AuAgIn [I4mm], (110) surface, 11.2 Å film by LDA -> DOS near E_F (about ±0.2 eV) 0.248 states/eV per atom